First-principles data

An H atom (neighbours Ga at 1.66 Å (which has 3 O), Zn at 1.83 Å (3 O); nearest O at 2.65 and 2.75 Å) at an O vacancy holding one H (charge 0; as H on metal; the missing O was bonded to 1 In, 1 Ga and 1 Zn; nearest metals Ga at 1.7 Å, Zn at 2.2 Å, In at 2.6 Å, Zn at 3.1 Å and Zn at 3.5 Å) in low-density non-crystalline InGaZnO4 (mass density 5.53 g/cm³) was studied in r²SCAN (remark: not checked against measurements; a learned potential made the glass; this form is never the stable one in HSE06), where its isotropic ¹H hyperfine coupling equals 22.8 MHz, its principal ¹H hyperfine value (smallest in size) equals 20.2 MHz, its principal ¹H hyperfine value (middle in size) equals 20.6 MHz and its principal ¹H hyperfine value (largest in size) equals 27.5 MHz.
An H atom (neighbours Zn at 1.66 Å (which has 3 O), Zn at 1.76 Å (3 O); nearest O at 2.67 and 2.84 Å) at an O vacancy holding one H (charge 0; as H on metal; the missing O was bonded to 1 Ga and 3 Zn; nearest metals Zn at 1.8 Å, Zn at 2.0 Å, Ga at 2.2 Å, Zn at 2.5 Å and Zn at 3.2 Å) in amorphous 1:3:6 indium-gallium-zinc oxide was studied in r²SCAN (remark: not checked against measurements; a learned potential made the glass; this form is never the stable one in HSE06), where its isotropic ¹H hyperfine coupling equals 65.3 MHz, its principal ¹H hyperfine value (smallest in size) equals 61.8 MHz, its principal ¹H hyperfine value (middle in size) equals 62.1 MHz and its principal ¹H hyperfine value (largest in size) equals 72.0 MHz.